monoclinic gallium oxide, Li_Ga-N_O associate, charge +3, on the O site with 3 Ga at 1.84 to 1.94 Å and the Ga site with 4 O at 1.84 to 1.87 Å, atom: Li with 4 O at 1.73 to 1.96 Å, 2 Ga at 2.35 to 2.57 Å and 1 N at 2.36 Å, part of the defect | HSE06 ΔSCF on r2SCAN geometries (remark: such values missed their lab check, which had only other elements) | ΔE_B(Li 1s) relative to Li_Ga (q = -2) 2.50 eV
wurtzite aluminum nitride, Li_Al-O_N associate, charge -1, atom: Li with 3 N at 1.98 to 2.01 Å and 1 O at 2.18 Å, part of the defect | HSE06 ΔSCF on r2SCAN geometries (remark: such values missed their lab check, which had only other elements) | ΔE_B(Li 1s) relative to Li_Al (q = -2) 1.12 eV